Zr₄Hf₈CsN₁₆ in R3̄m, #166 by PBEsol -> bulk modulus B 72 GPa
MoTiN₂ in Pnma, #62 by r2SCAN -> bulk modulus B 332 GPa
PtAg2 in C2/m by r²SCAN+rVV10 -> bulk modulus B 158 GPa
Mg₁₁PbTe₁₂ in P3m1, #156 by r2SCAN -> bulk modulus B 36 GPa
In₂Ru₃Zr₂ in I4/mmm, #139 by r2SCAN -> bulk modulus B 149 GPa
Al₇Te₈I₃Cl₂ in P1, #1 by r²SCAN+D4 -> bulk modulus B 20 GPa
CaCu5-type Ni₅Th by r2SCAN -> bulk modulus B 173 GPa
Sc₄Na₂S₅ in P3̄m1, #164 by r²SCAN+rVV10 -> bulk modulus B 49 GPa
Zr₂Sc₃KS₆ in R3̄m, #166 by r2SCAN -> bulk modulus B 84 GPa
HgRb₂H₄ in P2₁/m, #11 by r2SCAN -> bulk modulus B 8 GPa
Ta2CS in P63/mmc by r2SCAN -> bulk modulus B 203 GPa
VAlBeO₄ in P4₁22, #91 by r2SCAN -> bulk modulus B 220 GPa
Ac3SnS2 in Pmma by r2SCAN -> bulk modulus B 59 GPa
Ga₂Os₅Ta₂ in Cmcm, #63 by r2SCAN -> bulk modulus B 297 GPa
Mo3(P2O7)2 in P-1 by r²SCAN+U -> bulk modulus B 74 GPa
Ba₈O₁₅ in C2/m, #12 by r2SCAN -> bulk modulus B 72 GPa